DFT results

| crystal | system | method | remark | preferred charge state for a Fermi level at the valence band top of amorphous InGa₃Zn₂O₈ [e] | charge state of lowest formation energy at the conduction band minimum of amorphous InGa₃Zn₂O₈ [e] |
|---|---|---|---|---|---|
| Zn on Al's site near the interface of amorphous Al2O3 on amorphous InGa3Zn2O8 | 2.0 Å into the amorphous Al2O3 from interface 2, at a site bonded to 4 O | HISS | one site in one model; shallow levels aren't counted | 1 | -1 |